First-principles data

Si(100)-(2×1), with one H on each dimer atom versus amorphous SiO2 with 4.1 OH per nm², initial uptake of tricarbonyl(trimethylenemethane)ruthenium after the inhibitor butylphosphonic acid (100 Pa; a layer with a one-molecule gap in each cell wherever it stays), precursor at 10 Pa / transition-state theory on ωB97M-V//r²SCAN+rVV10 (no better than guessing on published processes) (remark: r2SCAN+rVV10 missed its lab check on sticking probabilities; first steps on ideal surfaces, not a film's selectivity; one patch of a glass that a learned potential made; the reference surface relaxed to a lower form; the slab has a lower form; this approach missed its lab check on selectivity; uptake on H-terminated Si is rough; uptake on SiO2 may be too high) / log10 of the uptake rate on H-terminated Si over that on SiO2 (150 °C): -1.5 / log10 of the uptake rate on H-terminated Si over that on SiO2 (250 °C): -0.8 / log10 of the uptake rate on H-terminated Si over that on SiO2 (350 °C): -0.3